Simulation summary

FrRb3Te2 (P-4m2) by r²SCAN -> lattice parameter a 6.161 Å, lattice constant c 8.711 Å
Ti2ZrMoSe7Te (Pm) by r2SCAN+rVV10 -> density ρ 5.726 g/cm^3, mean nearest-neighbour distance 2.565 Å, lattice parameter a 6.239 Å, lattice constant b 3.569 Å, lattice constant c 12.55 Å, lattice angle β of the conventional cell 90.12 deg
Ti2Ta2C3 (P-1) by r²SCAN -> V/N 12.0 Å³/atom
chalcopyrite ZnSiAs2 by r²SCAN -> formation enthalpy -0.28 eV/atom; vs experiment: formation enthalpy -92.9 kJ/mol
Mg2RhGa (P63/mmc), silicon at the gallium position (SiGa), 1 out of 8 by LDA -> density of states within about 0.4 eV of the Fermi energy 0.498 states/eV per atom
Nb6MoSn (Pm-3) by r²SCAN -> density of states within about 0.4 eV of the Fermi energy 0.698 states/eV per atom
(010)-oriented LaYPd2In4 surface (Amm2), film 4.6 angstroms in thickness by GGA-PBEsol -> WF 3.92 eV
MgPd9Cu2 (P4/mmm), zinc at the copper position (ZnCu), 1 out of 8 by r2SCAN+SOC (remark: doubtful: it includes the strain energy of another functional's geometry) -> substitutional energy -1.04 eV